Ag substituting for Nb in amorphous Ni<sub>60</sub>Nb<sub>40</sub>, unweighted average over sites by r²SCAN (remark: not checked against measurements; a learned potential made the glass; only 2 sites gave a value; sites were chosen for an easy hop of the host's atom) → solute–vacancy binding energy for an adjacent Nb vacancy (positive = attraction) -0.07 eV, E<sub>m</sub> into a neighbouring V_Nb 0.68 eV